Relaxed structures from a DFT study of an ordered monolayer of the thiol C7H8S (R-SH → RS* + ½ H2, R = benzyl) on bare NiAl(110)

They can include metastable forms, forms that only their symmetry keeps from distorting, and reference structures, such as a clean host or a free molecule. Many lattices were held, and may come from another functional. Learned potentials proposed many of the starting structures, and made any amorphous part.

A slab (16 Al, 14 C, 14 H, 16 Ni and 2 S atoms), relaxed in rev-vdW-DF2 with the first 16 atoms held:
62
Lattice="5.7149 0 0 0 8.0821 0 0 0 30" pbc="T T F"
Al 1.429 0 1
Al 4.286 0 1
Ni 0 2.021 1
Ni 2.857 2.021 1
Al 1.429 4.041 1
Al 4.286 4.041 1
Ni 0 6.062 1
Ni 2.857 6.062 1
Ni 0 0 3.021
Ni 2.857 0 3.021
Al 1.429 2.021 3.021
Al 4.286 2.021 3.021
Ni 0 4.041 3.021
Ni 2.857 4.041 3.021
Al 1.429 6.062 3.021
Al 4.286 6.062 3.021
Al 1.458 0.031 5.034
Ni 5.709 6.085 5.021
Al 4.265 0.037 5.059
Ni 5.693 2.048 5.074
Ni 2.873 2.063 5.096
Al 1.422 4.069 5.063
Al 4.284 4.079 5.069
Ni 2.858 6.093 5.09
Ni 0.054 0.013 6.922
Ni 2.803 4.079 7.048
Al 1.409 2.045 7.101
Ni 0.03 4.045 7.081
Al 1.408 6.109 7.135
Al 4.309 6.135 7.104
Ni 2.838 8.079 7.123
Al 4.297 2.032 7.192
S 4.322 4.425 8.802
S 3.725 0.781 9.099
H 1.558 1.832 9.667
H 5.496 6.198 9.98
C 2.507 1.687 10.212
C 4.601 5.624 10.267
H 3.73 6.295 10.29
H 2.971 2.668 10.399
H 0.351 0.176 10.882
H 1.003 4.074 11.007
C 2.287 0.926 11.477
C 4.779 4.873 11.54
C 1.109 0.191 11.674
C 0.235 4.137 11.787
H 4.159 1.553 12.363
H 2.885 5.52 12.36
C 3.241 0.975 12.506
C 3.797 4.944 12.539
C 0.878 7.616 12.885
C 0.432 3.51 13.016
H 5.665 7.059 13.034
H 1.347 2.941 13.197
C 3.011 0.32 13.715
C 3.998 4.324 13.774
C 1.826 7.684 13.91
C 5.174 3.611 14.017
H 3.758 0.375 14.512
H 3.23 4.401 14.549
H 1.642 7.172 14.858
H 5.333 3.123 14.982

A slab (16 Al, 14 C, 14 H, 16 Ni and 2 S atoms), relaxed in rev-vdW-DF2 with the first 16 atoms held:
62
Lattice="-8.5724 4.0411 0 -2.8575 -4.0411 0 0 0 30" pbc="T T F"
Ni -5.715 -2.02 1
Ni -2.857 -2.02 1
Al -10.001 0 1
Al -7.144 0 1
Al -4.286 0 1
Al -1.429 0 1
Ni -8.572 2.021 1
Ni -5.715 2.021 1
Al -4.286 -2.021 3.021
Al -1.429 -2.021 3.021
Ni -8.572 0 3.021
Ni -5.715 0 3.021
Ni -2.857 0 3.021
Ni 0 0 3.021
Al -7.144 2.021 3.021
Al -4.286 2.021 3.021
Ni -5.696 -2.078 5.044
Ni -2.874 -2.083 5.047
Al -10.005 -0.059 5.067
Al -7.14 -0.065 5.077
Al -1.431 -0.073 5.08
Al -4.281 -0.049 5.055
Ni -8.562 1.952 5.058
Ni -5.727 1.957 5.065
Al -4.292 -2.169 7.08
Al -7.128 -2.026 7.056
Ni -8.577 -0.081 7.113
Ni -5.661 -0.081 7.124
Ni -2.902 -0.096 7.124
Al -7.143 1.884 7.103
Al -10.014 1.991 7.062
Ni -8.57 3.948 7.131
S -9.99 -0.327 8.89
S -4.29 -0.17 8.924
H -3.888 -2.535 9.556
H -6.839 1.353 9.709
C -4.311 -1.664 10.093
C -7.174 2.3 10.163
H -5.369 -1.876 10.316
H -1.731 -0.761 10.274
H -8.246 2.202 10.4
C -3.521 -1.366 11.328
C -2.186 -0.933 11.257
C -6.35 2.639 11.368
H -9.857 0.658 11.522
H -5.521 0.65 11.502
C -9.251 -0.135 11.97
C -5.558 1.644 11.956
C -1.449 -0.72 12.422
H -0.413 -0.381 12.36
H -5.143 -1.883 12.649
C -4.102 -1.56 12.588
C -8.518 0.131 13.126
C -4.839 1.902 13.125
H -8.551 1.128 13.57
H -4.242 1.104 13.573
C -7.74 -0.872 13.709
C -2.032 -0.936 13.674
C -3.36 -1.358 13.754
H -1.45 -0.768 14.584
H -7.164 -0.661 14.614
H -3.827 -1.527 14.729

A slab (16 Al, 14 C, 14 H, 16 Ni and 2 S atoms), relaxed in rev-vdW-DF2 with the first 16 atoms held:
62
Lattice="5.7149 0 0 0 8.0821 0 0 0 30" pbc="T T F"
Al 1.429 0 1
Al 4.286 0 1
Ni 0 2.021 1
Ni 2.857 2.021 1
Al 1.429 4.041 1
Al 4.286 4.041 1
Ni 0 6.062 1
Ni 2.857 6.062 1
Ni 0 0 3.021
Ni 2.857 0 3.021
Al 1.429 2.021 3.021
Al 4.286 2.021 3.021
Ni 0 4.041 3.021
Ni 2.857 4.041 3.021
Al 1.429 6.062 3.021
Al 4.286 6.062 3.021
Ni 2.838 2.069 5.048
Al 4.284 4.082 5.047
Ni 5.708 6.099 5.046
Al 1.428 0.038 5.075
Al 4.285 0.047 5.081
Ni 0.018 2.07 5.058
Al 1.434 4.1 5.085
Ni 2.867 6.109 5.063
Al 4.278 2.025 7.028
Ni 0.005 0.087 7.127
Ni 2.84 0.061 7.145
Al 1.43 2.156 7.106
Ni 2.907 4.125 7.125
Ni 5.673 4.113 7.096
Al 1.424 6.072 7.097
Al 4.294 6.192 7.103
S 1.447 0.421 8.925
S 4.338 4.023 8.897
H 2.19 2.675 9.693
H 4.277 6.374 9.716
H 4.241 0.823 9.99
C 1.718 1.825 10.212
C 4.56 5.414 10.18
H 5.644 5.406 10.375
H 0.714 2.116 10.556
H 2.098 6.372 10.782
C 3.868 0.798 11.021
C 2.58 1.282 11.306
C 3.755 5.13 11.398
C 2.491 5.714 11.566
H 5.645 7.93 11.778
C 4.657 0.246 12.027
H 5.245 3.836 12.282
C 4.267 4.308 12.415
C 2.122 1.228 12.63
C 1.774 5.516 12.745
H 1.133 1.625 12.871
H 0.801 5.996 12.88
C 4.187 0.186 13.343
C 2.919 0.686 13.641
C 3.551 4.114 13.595
C 2.305 4.723 13.766
H 4.801 7.82 14.128
H 3.965 3.479 14.381
H 2.54 0.646 14.666
H 1.747 4.579 14.694

A slab (20 Al, 14 C, 14 H, 20 Ni and 2 S atoms), relaxed in rev-vdW-DF2 with the first 20 atoms held:
70
Lattice="-8.5724 8.0821 0 -2.8575 -4.0411 0 0 0 30" pbc="T T F"
Ni -2.857 -2.02 1
Al -4.286 0 1
Al -1.429 0 1
Ni -8.572 2.021 1
Ni -5.715 2.021 1
Ni -2.858 2.021 1
Al -10.001 4.041 1
Al -7.144 4.041 1
Al -4.286 4.041 1
Ni -8.572 6.062 1
Al -4.286 -2.021 3.021
Al -1.429 -2.021 3.021
Ni -5.715 0 3.021
Ni -2.857 0 3.021
Ni 0 0 3.021
Al -7.144 2.021 3.021
Al -4.286 2.021 3.021
Ni -8.572 4.041 3.021
Ni -5.715 4.041 3.021
Al -7.144 6.062 3.021
Ni -2.853 -2.075 5.046
Ni -5.713 1.99 5.044
Ni -2.863 1.971 5.045
Al -1.453 -0.053 5.072
Al -4.275 -0.037 5.077
Ni -8.544 1.971 5.058
Al -9.998 3.982 5.051
Al -7.139 4.003 5.068
Al -4.281 3.987 5.062
Ni -8.611 6.006 5.093
Ni -5.716 -0.07 7.01
Al -7.136 6.042 7.049
Ni -8.569 8.023 6.994
Al -4.299 -2.042 7.073
Ni -2.871 -0.035 7.144
Al -7.106 1.914 7.12
Ni -8.585 3.971 7.099
Ni -5.658 3.973 7.095
Al -4.277 1.945 7.179
Al -10.016 5.927 7.186
S -7.158 3.834 8.831
S -1.643 -0.616 8.966
H -7.834 1.61 9.738
H -2.742 -2.645 9.861
H -5.081 -1.944 9.855
C -7.354 2.492 10.193
C -2.418 -1.711 10.343
H -7.204 6.513 10.445
H -6.324 2.244 10.488
C -4.861 -1.229 10.654
H -1.56 -1.918 11
C -3.528 -1.014 11.045
H -4.08 3.284 10.973
C -5.909 -0.574 11.299
C -9.566 3.005 11.263
C -8.163 3.082 11.291
C -3.276 -0.127 12.105
H -8.556 7.578 12.238
C -10.322 3.604 12.269
C -7.539 3.769 12.346
H -2.244 0.063 12.416
C -5.647 0.297 12.358
H -6.447 3.842 12.367
C -4.325 0.517 12.76
H -6.467 0.806 12.872
C -9.694 4.285 13.316
C -8.298 4.364 13.353
H -4.109 1.202 13.584
H -10.291 4.756 14.1
H -7.8 4.899 14.164

A slab (20 Al, 14 C, 14 H, 20 Ni and 2 S atoms), relaxed in rev-vdW-DF2 with the first 20 atoms held:
70
Lattice="2.8575 8.0821 0 -5.7149 4.0411 0 0 0 30" pbc="T T F"
Ni -2.857 2.021 1
Ni 0 2.021 1
Al -4.286 4.041 1
Al -1.429 4.041 1
Al 1.429 4.041 1
Ni -2.857 6.062 1
Ni 0 6.062 1
Al -1.429 8.082 1
Al 1.429 8.082 1
Ni -2.858 10.103 1
Ni 0 0 3.021
Al -1.429 2.021 3.021
Ni -2.857 4.041 3.021
Ni 0 4.041 3.021
Al -4.286 6.062 3.021
Al -1.429 6.062 3.021
Al 1.429 6.062 3.021
Ni -2.857 8.082 3.021
Ni 0 8.082 3.021
Al -1.429 10.103 3.021
Ni -2.83 2.025 5.048
Al -4.284 4.061 5.047
Al -1.441 4.068 5.009
Al -1.464 8.112 5.049
Ni -0.016 2.038 5.061
Ni -2.836 6.098 5.052
Ni 0.009 6.075 5.062
Al -4.265 8.111 5.063
Al 1.441 8.11 5.071
Ni -2.875 10.15 5.115
Ni -0.069 4.033 6.916
Ni -0.081 8.095 6.939
Ni -2.822 4.086 6.972
Ni -5.674 4.041 7.067
Al -4.265 6.066 7.083
Ni -2.857 8.083 7.128
Al -1.387 10.154 7.111
Al -1.433 6.073 7.211
Al 1.392 6.122 7.206
Al -1.453 2.093 7.254
S 1.851 8.639 8.985
S -3.898 8.775 9.044
H 0.456 2.361 9.834
H -1.833 9.925 9.781
H -0.648 7.73 9.981
C 0.044 1.446 10.291
C -2.691 9.485 10.317
H -1.701 3.507 10.506
H -4.852 4.797 10.546
H -3.25 10.282 10.83
C -1.219 7.535 10.894
C -2.288 8.379 11.233
C -0.88 1.727 11.428
C -1.762 2.819 11.357
H -0.051 5.803 11.427
C -0.876 6.463 11.716
H -3.393 3.877 12.289
C -2.719 3.017 12.351
C -3.006 8.126 12.411
C -0.97 0.852 12.52
H 2.567 8.078 12.581
H -3.847 8.775 12.681
C -1.587 6.226 12.896
C -2.654 7.061 13.242
C -2.81 2.132 13.429
H -1.318 5.386 13.539
C 0.93 9.135 13.516
H -3.216 6.881 14.161
H -0.712 10.363 14.2
H 0.862 8.439 14.354

A slab (20 Al, 14 C, 14 H, 20 Ni and 2 S atoms), relaxed in rev-vdW-DF2 with the first 20 atoms held:
70
Lattice="2.8575 8.0821 0 -5.7149 4.0411 0 0 0 30" pbc="T T F"
Ni -2.857 2.021 1
Ni 0 2.021 1
Al -4.286 4.041 1
Al -1.429 4.041 1
Al 1.429 4.041 1
Ni -2.857 6.062 1
Ni 0 6.062 1
Al -1.429 8.082 1
Al 1.429 8.082 1
Ni -2.858 10.103 1
Ni 0 0 3.021
Al -1.429 2.021 3.021
Ni -2.857 4.041 3.021
Ni 0 4.041 3.021
Al -4.286 6.062 3.021
Al -1.429 6.062 3.021
Al 1.429 6.062 3.021
Ni -2.857 8.082 3.021
Ni 0 8.082 3.021
Al -1.429 10.103 3.021
Ni -2.83 2.025 5.049
Al -4.284 4.062 5.045
Al -1.44 4.07 5.009
Ni -0.015 2.039 5.06
Ni -2.836 6.1 5.051
Ni 0.009 6.077 5.064
Al -4.264 8.112 5.062
Al -1.465 8.113 5.052
Al 1.439 8.111 5.07
Ni -2.875 10.152 5.113
Ni -0.065 4.035 6.916
Ni -0.082 8.099 6.945
Ni -2.82 4.089 6.97
Ni -5.674 4.039 7.063
Al -4.264 6.065 7.084
Ni -2.861 8.085 7.132
Al -1.387 10.157 7.11
Al -1.45 2.099 7.245
Al -1.432 6.076 7.211
Al 1.393 6.123 7.206
S 1.831 8.627 8.968
S -3.912 8.773 9.045
H 0.474 2.315 9.823
H -1.855 9.926 9.797
H -0.66 7.741 10.015
C 0.027 1.419 10.286
C -2.716 9.485 10.327
H -1.674 3.519 10.439
H -4.896 4.747 10.558
H -3.281 10.282 10.837
C -1.237 7.545 10.923
C -2.318 8.38 11.247
C -1.76 2.85 11.303
C -0.901 1.743 11.406
H -0.06 5.828 11.473
C -0.893 6.479 11.753
H -3.374 3.963 12.197
C -2.721 3.09 12.282
C -3.05 8.12 12.415
C -1.019 0.894 12.517
H 2.498 8.106 12.602
H -3.903 8.758 12.67
C -1.616 6.238 12.924
C -2.699 7.059 13.252
C -2.84 2.231 13.379
C 0.877 9.219 13.499
H -1.346 5.402 13.574
H -0.744 10.496 14.141
H -3.277 6.87 14.159
H 0.787 8.544 14.353
